gadolinium-doped Ga₀.₇₅Sc₀.₂₅N, hexagonal BN-like polymorph with planarity enforced, 16.7% cation-site doping (zero pressure, one Ga₂₈Sc₁₂Gd₈N₄₈ SQS) was studied in r²SCAN (remark: not checked against measurements), where its a-axis lattice constant equals 3.540 Å and its c-axis length equals 4.712 Å. the 180° domain wall on (11-20) in wurtzite Al0.833Ga0.167N (the armchair inversion boundary, one random arrangement of 240 sites) was studied in r²SCAN+rVV10, where its single-domain lattice constant a equals 3.115 Å and its c-axis lattice constant of the single-domain state equals 5.012 Å. Within PBEsol, a perovskite cell of 8 CaTiO₃ units with co-substitution of 1 Ca by La and 1 Ti by Al (one quasirandom arrangement, vanishing stress tensor, sp. gr. P1, pseudocubic directions labeled so that a ≤ b ≤ c) (remark: not checked against measurements) is found to have an a-axis lattice constant of 3.801 Å, a cell length b of 3.804 Å, a cell length c of 3.811 Å, a Vf.u. of 55.10 Å^3, an average bond angle at anions shared by neighboring octahedra of 155.6 ° and a greatest deviation of any interaxial angle from 90° of 0.7 °. Within PBEsol, a perovskite SrTiO₃/BaZrO₃ (001) superlattice (1 and 1 cation planes in turn, stress-free, space group Pc, pseudocubic axes a ≤ b) (remark: not checked against measurements) is found to have an a-axis lattice constant of 4.056 Å, a cell length b of 4.056 Å, a cell length c of 4.034 Å, a Vf.u. of 66.37 Å^3, an average bond angle at anions shared by neighboring octahedra of 166.3 ° and a greatest deviation of any interaxial angle from 90° of 0.3 °. In-substituted Al₀.₈₃Sc₀.₁₇N in the zinc blende structure, with an In cation site fraction of 16.7% (zero pressure, one Al₃₂Sc₈In₈N₄₈ SQS) was studied in r²SCAN+rVV10 (remark: not checked against measurements), where its a-axis lattice constant equals 4.547 Å. Y-substituted Al₀.₇₅Sc₀.₂₅N in the zinc blende structure, with an Y cation site fraction of 12.5% (zero pressure, one Al₃₀Sc₁₂Y₆N₄₈ SQS) was studied in r²SCAN+rVV10 (remark: not checked against measurements), where its a-axis lattice constant equals 4.595 Å. polar o-Hf₀.₅Zr₀.₅O₂ with 12.5% of the cations replaced by Tb and 3.12% of the O sites left vacant as compensation (zero pressure, one Hf₁₄Zr₁₄Tb₄O₆₂ SQS) was studied in LDA (remark: not checked against measurements), where its a-axis lattice constant equals 5.202 Å, its b-axis length equals 5.041 Å and its c-axis length equals 5.083 Å. the 180° domain wall on (010) in polar orthorhombic (Pca21) Hf₀.₈₇₅Ti₀.₁₂₅O₂ (tetragonal mode changing sign across the wall, no offset between polar layers, locally Pbca, one random occupation of a 168-site cell) was studied in r²SCAN+rVV10, where its single-domain lattice constant a equals 5.211 Å, its lattice constant b (of a single domain) equals 4.979 Å and its c-axis lattice constant of the single-domain state equals 5.015 Å.